Computed values

According to r2SCAN+U, BaNiO2 [P3121] has a volumetric mass density of 5.69 g/cm^3. According to r2SCAN meta-GGA, Mn3Al [Fm-3m] has a bulk modulus K of 91 GPa. At the r2SCAN meta-GGA level, B2 nitinol shows a G-modulus of 35 GPa and a modulus of elasticity of 97 GPa. As measured, it has a Young's modulus of 83 GPa (austenite, approximate value). As measured, TiNi (phase not stated) has a shear modulus of 27 GPa (parent (austenite) phase). At the r2SCAN meta-GGA level, trigonal titanium iridium telluride (TiIr₃Te₆) [P3̄1c, #163] shows a volumetric mass density of 9.61 g/cm^3, an energy relative to the most stable decomposition products of 59 meV/atom, an E_coh of 4.41 eV per atom and an electronic density of states at the Fermi level N(E_F) of 0.41 per eV per atom. According to r2SCAN meta-GGA, KCrSe2 [R-3m] has a volumetric mass density of 4.40 g/cm^3, an energy relative to the most stable decomposition products of -57 meV/atom and an E_coh of 3.48 eV per atom. According to r2SCAN+rVV10, monoclinic PdRhTe₂Br₂ [C2/m, #12] has a calculated band gap of 0.0 eV. At the r2SCAN meta-GGA level, trigonal intermetallic MgIn₅ [P3̄m1, #164] shows a ΔE_f of 0.0 eV per atom. According to r2SCAN+rVV10, Rb2LaS2 [R-3m] has a V/N of 39 Å3/atom. At the r2SCAN meta-GGA level, cubic intermetallic Sc₃Tl [Pm3̄m, #221] shows a ΔE_f of -0.3 eV per atom. At the r2SCAN meta-GGA level, orthorhombic intermetallic KCd₂Bi₂ [Pnma, #62] (ISPIN = 1) shows a ΔE_f of -0.2 eV per atom. At the r2SCAN meta-GGA level, Cd2(CN2)F2 [P2/m] shows a V/N of 15 Å3/atom. At the r2SCAN meta-GGA level, rhombohedral lanthanum gold antimonide (LaAu₅Sb₂) [R3, #146] shows a bulk modulus K of 83 GPa.